Calculated properties

SevenNet-l3i5 (machine-learned potential) gives orthorhombic Ir5Ru (Cmmm, no. 65) ((001)-plane biaxial strain: +2%) a lowest zone-center optical phonon frequency (negative if imaginary) of 73.29 cm^-1.
PBEsol gives monoclinic IrSbP (P2_1/c, no. 14) ((001)-plane biaxial strain: +3%) a lowest zone-center optical phonon frequency (negative if imaginary) of 94.34 cm^-1.